Q: What does r2SCAN give for the (11-20) In2AgNi2 surface [P3m1, #156] (6.4 Å slab)?
A: The surface energy is 1.12 J/m².

Q: What does N12 give for the (110) FeRuP4 surface [P2/m, #10] (9.7 Å slab) (remark: doubtful: it includes the strain energy of another functional's geometry)?
A: The surface energy is 1.63 J/m².

Task: estimate the r2SCAN result for the (100) CoFeCaC2 surface [I-4m2, #119] (8.5 Å slab).
Answer: surface energy 2.18 J/m²

Task: estimate the r2SCAN result for the (100) AgAuCa6 surface [I4/mmm, #139] (13.0 Å slab).
Answer: surface energy 0.55 J/m²

Q: What does r2SCAN give for the (010) Sc5As4Se surface [Immm, #71] (10.8 Å slab)?
A: The surface energy is 0.69 J/m².

Q: What does HSE06 give for the (11-20) AgCo surface [P3m1, #156] (5.4 Å slab) (remark: doubtful: it includes the strain energy of another functional's geometry)?
A: The surface energy is 1.19 J/m².

Task: estimate the LDA result for the (11-20) GaZnZr4C2 surface [P-6m2, #187] (8.2 Å slab) (remark: doubtful: it includes the strain energy of another functional's geometry).
Answer: surface energy 1.96 J/m²

Q: What does MS1 give for the (001) Sn6InRh4 surface [I-42m, #121] (14.5 Å slab) (remark: doubtful: it includes the strain energy of another functional's geometry)?
A: The surface energy is 1.05 J/m².

Q: What does PET-OMat-S (machine-learned potential) give for the (001) Ni3V surface [Pmmn, #59] (8.7 Å slab)?
A: The surface energy is 2.32 J/m².

Task: estimate the HSE06 result for the (10-10) PdSc6Si2 surface [P-62m, #189] (6.3 Å slab) (remark: doubtful: it includes the strain energy of another functional's geometry).
Answer: surface energy 1.22 J/m²

Q: What does PBEsol give for the (010) ZnAg2CaF8 surface [C2/m, #12] (3.4 Å slab)?
A: The surface energy is 0.31 J/m².

Task: estimate the HSE12s result for the (100) Zn4Rh2Mg3 surface [C2/m, #12] (8.3 Å slab) (remark: doubtful: it includes the strain energy of another functional's geometry).
Answer: surface energy 1.42 J/m²